Calculated properties

formula; symmetry; system; theory; remark; result; experiment
NiAs-type PdSb; -; -; LDA; -; computed band gap 0.0 eV; band gap = 0 eV (B8_1, a metal, no gap)
Rh; Fm-3m; -; PBEsol; -; "lattice constant a 3.780 Å; density 12.65 g/cm³; mean distance to the nearest neighbour 2.673 Å; mean distance from Rh to its 12 nearest neighbours 2.673 Å"; a = 3.803 Å (fcc, 293 K), density = 12.44 g/cm³ (fcc, 293 K)
BAlN2; R-3m, #166; -; PBEsol; without LO-TO splitting; top optical phonon 854 cm⁻¹; -
BeZnSeTe; R3m; +3% uniaxial strain along [0001]; PBEsol; -; volume 23 Å³ per atom; -